Simulation summary

According to r2SCAN shifted to the HSE06 gap, Cm3NbO7 (space group Cmcm) has a refractive index at 589 nm (along a) of 2.26, a refractive index at 589 nm (along b) of 2.27 and a refractive index at 589 nm (along c) of 2.20.

At the r2SCAN shifted to the HSE06 gap level, wurtz-stannite Cu2FeS4Si shows a refractive index at 589 nm (along a) of 2.67, a refractive index at 589 nm (along b) of 2.82 and a refractive index at 589 nm (along c) of 2.75.

According to r2SCAN+rVV10, AsBa2HPd (space group P2_1/m) has a quadrupole coupling size (H) of 0.053 MHz and a highest NQR line (H) of 0.041 MHz.

According to DFT-r2SCAN, GePt3Sr (space group Cmcm) has a width of hyperbolic range of 0.00 eV and a mean interband ε2 from 800 to 2500 nm of 37.

According to DFT-r2SCAN, BO3Y (space group Pnma) has an electron mass (along a) of 0.58 m_e, an electron mass (along c) of 0.78 m_e and an electron mass (along b) of 0.89 m_e.

At the DFT-r2SCAN level, BaPtV2O8 (space group C2/m) shows a bulk modulus of 56 GPa.

At the DFT-r2SCAN level, ScTi3Cu2 (space group P4mm) shows an electrons outside the atoms per formula unit of 0.27.

At the DFT-r2SCAN level, ZrAuAl (space group Pnma) shows a nearest neighbours (Au–Al) of 2.54 Å and a nearest neighbours (Zr–Au) of 2.95 Å.